DFT results

| formula | case | functional | remark | result |
|---|---|---|---|---|
| a-HfO2 (6.7 OH/nm²) | inhibitor layer of 3-hexyne (bound by hexyne + H* → C6H11*), surface cell area 1.19 nm² | HSE06-D3(BJ)//r2SCAN+rVV10 | r2SCAN+rVV10 missed its lab check on layers' densities and losses; one patch of a glass that a learned potential made; this layer may not form | full-layer coverage, until sites run out or further molecules gain over 0.5 eV less than the first 2.5 molecules per nm² |
| SiOCH, modeled as methylated amorphous SiO2 with 2.8 Si-CH3 and 1.4 OH per nm² | inhibitor layer of butanoic acid (bound by nPrCOOH + OH* → C4H7O2* + H2O), surface cell area 1.45 nm² | ωB97M-V//r2SCAN+rVV10 | r2SCAN+rVV10 missed its lab check on layers' densities and losses; another form might fill its gaps; one patch of a glass that a learned potential made; the slab may have a lower form | full-layer coverage, until sites run out or further molecules gain over 0.6 eV less than the first 0.7 molecules per nm² |
| TiN(111) with a full monolayer of O at the next-layer N lattice sites and 1/3 ML H bonded to O | inhibitor layer of butylphosphonic acid (bound by BuPO3H2 → BuPO3H2*), surface cell area 1.62 nm² | rev-vdW-DF2//r2SCAN+rVV10 | r2SCAN+rVV10 missed its lab check on layers' densities and losses | full-layer coverage, until sites run out or further molecules gain over 0.5 eV less than the first 4.9 molecules per nm² |
| pristine W(110) | inhibitor layer of FC6H4NH2 (bound by FC6H4NH2 → C6H5NF* + ½ H2), surface cell area 1.48 nm² | optB88-vdW//r2SCAN+rVV10 | r2SCAN+rVV10 missed its lab check on layers' densities and losses | full-layer coverage, until sites run out or further molecules gain over 2.0 eV less than the first 2.7 molecules per nm² |
| pristine Ru(0001) | inhibitor layer of methanethiol (bound by MeSH → CH3S* + ½ H2), surface cell area 1.57 nm² | rev-vdW-DF2//r2SCAN+rVV10 | r2SCAN+rVV10 missed its lab check on layers' densities and losses | full-layer coverage, until sites run out or further molecules gain over 1.8 eV less than the first 6.3 molecules per nm² |
| pristine Cu(111) | inhibitor layer of aniline (bound by aniline → C6H6N* + ½ H2), surface cell area 1.48 nm² | optB88-vdW//r2SCAN+rVV10 | r2SCAN+rVV10 missed its lab check on layers' densities and losses; the full layer is unfavourable at 200 °C and 100 Pa | full-layer coverage, until sites run out or further molecules gain over 0.5 eV less than the first 5.4 molecules per nm² |
| amorphous Al2O3 with 7.2 OH per nm² | inhibitor layer of benzotriazole (bound by benzotriazole + OH* → C6H4N3* + H2O), 1.11 nm² cell | r2SCAN+rVV10 | this method missed its lab check on layers' densities and losses; one patch of a glass that a learned potential made; the slab has a lower form | full-layer coverage, until sites run out or further molecules gain over 0.8 eV less than the first 3.6 molecules per nm² |
| pristine Mo(110) | inhibitor layer of trimethylamine (bound by NMe3 → C3H8N* + ½ H2), surface cell area 1.54 nm² | optB88-vdW//r2SCAN+rVV10 | r2SCAN+rVV10 missed its lab check on layers' densities and losses; its electronic state is in doubt | full-layer coverage, until sites run out or further molecules gain over 1.1 eV less than the first 3.3 molecules per nm² |